Calculated properties

Calculations on AlAs₂Ga₃N₂ in Cmm2 with revPBE+D3(BJ) (remark: doubtful) yield a N(E) within ~0.4 eV of EF of 0.117 states/eV per atom.
With DFT-r2SCAN, we obtain for Bi substituting for Cd in Na2CdPb in F-43m (1 in 8) a N(E) within ~0.4 eV of EF of 0.215 states/eV per atom.
With DFT-PBE, we obtain for the Au_Cu defect in NiAs-type CuSn (x_Au = 6.25%) a N(E) within ~0.4 eV of EF of 0.299 states/eV per atom.
Calculations on C15 HfNi₂ with vdW-DF-cx yield a N(E) within ~0.4 eV of EF of 0.758 states/eV per atom.
Calculations on a neutral C vacancy in Ti2CN in R-3m (28-atom cell) with DFT (LDA) yield a N(E) within ~0.4 eV of EF of 0.311 states/eV per atom.
Calculations on Hf₃N₄V in C2/m with DFT-PBE yield a N(E) within ~0.4 eV of EF of 0.445 states/eV per atom.
With PW91, we obtain for Ta substituting for Hf (site 1 of 3) in Hf5Al2C3 in R-3m (6.67% Ta) a N(E) within ~0.4 eV of EF of 0.282 states/eV per atom.
Calculations on B₅Mo₉P in Amm2 (intermediate pair configuration) with DFT (LDA) yield a N(E) within ~0.4 eV of EF of 0.601 states/eV per atom.
With DFT-PBEsol, we obtain for BPd₃ in Pnma a N(E) within ~0.4 eV of EF of 0.398 states/eV per atom.
With RPBE, we obtain for Si4Ge3C in P-43m a N(E) within ~0.4 eV of EF of 0.076 states/eV per atom.
With LAK, we obtain for ThGeSe in I4/mmm (remark: doubtful) a N(E) within ~0.4 eV of EF of 0.155 states/eV per atom.
With DFT-PBE, we obtain for AlHf₂Ru₃ in P3̄m1 a N(E) within ~0.4 eV of EF of 0.401 states/eV per atom.